With r²SCAN+rVV10, we obtain for a surface Ru atom (bonded to 6 Al and 4 Ru, and to C of the adsorbate; 0.1 Å above the adsorbate-free surface's top heavy atom) beside reacted GaMe3 (split into CH3Ga (on Ru), CH3 (on Ru) and CH3 (on Al and Ru)) on bare RuAl (110) substrate (coverage 1.00 per nm²) (remark: other products may be lower) a length of the shortest ruthenium–aluminum bond of 2.54 Å, a longest Ru–Al bond length of 2.65 Å, a shortest Ru–Ru bond length of 2.91 Å, a Ru-Ru bond length (max) of 3.03 Å and a d(Ru–C_ads) of 2.27 Å.